Simulation summary

rev-vdW-DF2 run on Ta2Al [I4_1/amd, tetragonal], (001) surface plane, 12.9 Å film finished: theoretical band gap = 0.00 eV [observed: bulk Ta2Al (P42/mnm): band gap 0 eV (metallic, no gap)]
HISS+SOC run on MgPd3P, (010)-oriented film, about 8 Å thick (on the ordered crystal's own axes) finished: theoretical band gap = 0.00 eV
MS1 run on Pb2CdSeTe2 [P3m1], (11-20) surface, 6.6 Å film finished: theoretical band gap = 0.80 eV
PBEsol+U run on LaLiIn5 [P4/mmm, tetragonal] finished: theoretical band gap = 0.00 eV